{"formula": "hexagonal O2Si", "sg": "P6422", "case": "uniaxial [1-100] strain of +3%", "xc": "PBE", "mean electron effective mass [m_e]": 0.52, "lab value": "O2Si (amorphous): electron mass 0.5 m_e (film, tunnelling effective mass, thermally grown thin oxide, Fowler-Nordheim tunnelling)"}
{"formula": "trigonal N4NbTiV2", "sg": "P3m1", "case": "(0001) in-plane biaxial strain of -3%", "xc": "PET-OMat-S (machine-learned potential)", "volume [Å³/atom]": 10.7}
{"formula": "trigonal BrCl3Mg2", "sg": "P3m1", "xc": "PBE+D3(BJ)", "volume [Å³/atom]": 23.1}
{"formula": "orthorhombic Sb2Te3", "sg": "Pnma", "case": "(100) in-plane biaxial strain of +1%", "xc": "PBE+D3(BJ)", "longest distance from Te to its first shell of neighbours [Å]": 3.307, "strain normal to the (100) plane [%]": -1.087}
{"formula": "Pd4Se", "sg": "P-421c", "case": "on the lattice of Pd4S", "xc": "r2SCAN", "density of states within about 0.2 eV of the Fermi level [states/eV per atom]": 0.412}
{"formula": "Se2Ti", "case": "2D form", "xc": "PBE", "lattice constant a [Å]": 3.537, "mean distance to the nearest neighbour [Å]": 2.565, "height between the outermost atoms [Å]": 3.104, "shortest distance from Ti to its first shell of neighbours [Å]": 2.565, "longest distance from Ti to its first shell of neighbours [Å]": 2.565}
{"formula": "tetragonal Ge2O6TiZr", "sg": "P4/mmm", "xc": "LDA", "formation energy [eV/atom]": -2.27}
{"formula": "tetragonal N4TiZr3", "sg": "I4/mmm", "xc": "LDA", "remark": "doubtful: it includes the strain energy of another functional's geometry", "formation energy [eV/atom]": -2.12}
{"formula": "half-Heusler BiLuPt", "xc": "r2SCAN", "density of states within about 0.2 eV of the Fermi level [states/eV per atom]": 0.050}
{"formula": "NbMo4", "sg": "I4/mmm", "xc": "MACE-MPA-0 (machine-learned potential)", "elastic constant C11 [GPa]": 275.7, "elastic constant C12 [GPa]": 191.0, "elastic constant C13 [GPa]": 123.3, "elastic constant C33 [GPa]": 389.6, "elastic constant C44 [GPa]": 33.55}
{"formula": "Pb2SbF", "sg": "P4/mmm", "xc": "RPBE", "elastic Debye temperature [K]": 169.5}
{"formula": "orthorhombic BaF4Zn", "sg": "Cmc21", "case": "uniaxial strain ∥ [100]: +1%, transverse dimensions constant", "xc": "PBEsol", "calculated band gap [eV]": 4.61}
{"formula": "Ge2STe", "sg": "Pm", "case": "-0.8% biaxial strain in the (001) plane", "xc": "PET-OMat-S (machine-learned potential)", "lowest optical phonon at the zone centre (negative if imaginary) [cm⁻¹]": 66.59}
{"formula": "tetragonal Ba2HfO6Ru", "sg": "P4/mmm", "case": "(001) in-plane biaxial strain of +0.8%", "xc": "PBEsol", "remark": "not the ground state; doubtful", "volume [Å³/atom]": 13.7}
{"formula": "trigonal InN2Y", "sg": "P3m1", "xc": "LDA", "elastic constant C33 [GPa]": 98.98, "elastic constant C44 [GPa]": 47.96, "Poisson's ratio (Hill average)": 0.367, "longitudinal speed of sound in a polycrystal [km/s]": 5.147, "transverse speed of sound in a polycrystal [km/s]": 2.362, "elastic Debye temperature [K]": 314.0}
{"formula": "open-framework Si (Si24)", "sg": "Cmcm", "xc": "r2SCAN", "transverse speed of sound in a polycrystal [km/s]": 4.953, "elastic Debye temperature [K]": 586.9, "lab value": "Si (Fd-3m): transverse speed of sound 5.41 km/s; Si (diamond, Fd-3m): Debye temperature 658 K"}
{"formula": "ScAl3N4", "sg": "Cm", "xc": "SevenNet-l3i5 (machine-learned potential)", "formation energy [eV/atom]": -1.45}
{"formula": "BaSrTi2O6", "sg": "Amm2", "case": "+3% biaxial strain in the (001) plane", "xc": "PBE", "energy relative to the unstrained cell [meV/atom]": 15.54, "mean in-plane stress, positive in tension [GPa]": 6.739}
{"formula": "ZrSi", "sg": "Cmmm", "xc": "PBEsol", "density of states within about 0.2 eV of the Fermi level [states/eV per atom]": 0.471, "mean Fermi velocity [10⁵ m/s]": 4.692}
{"formula": "monoclinic B8CoMn", "sg": "P2/m", "case": "(001) in-plane biaxial strain of -1.5%", "xc": "vdW-DF-cx", "density of states within about 0.2 eV of the Fermi level [states/eV per atom]": 0.400, "spin polarisation near the Fermi level [%]": -2.55, "largest spin moment on one atom [μB]": 0.536}
{"formula": "2H-Se2W", "sg": "P63/mmc", "xc": "PBE+D3(BJ)", "lowest optical phonon at the zone centre (negative if imaginary) [cm⁻¹]": 26.56, "mean electronic relative permittivity": 13.09, "long-wavelength refractive index (mean over directions)": 3.618, "lab value": "refractive index 4.5"}
{"formula": "tetragonal Au2Mn", "sg": "I4/mmm", "xc": "rSCAN", "net magnetic moment [μB/atom]": 1.40, "lab value": "saturation moment per atom 1.16 μB (tetragonal, in a saturating field, field-induced ferromagnetic state, extrapolated to infinite field and 0 K, magnetization)"}
{"formula": "orthorhombic BeCd2HgS4", "sg": "Pmm2", "xc": "PBEsol", "bulk modulus [GPa]": 66}
{"formula": "SrMgGe", "sg": "F-43m", "xc": "SevenNet-l3i5 (machine-learned potential)", "longitudinal speed of sound in a polycrystal [km/s]": 4.110, "transverse speed of sound in a polycrystal [km/s]": 2.048, "elastic Debye temperature [K]": 221.6}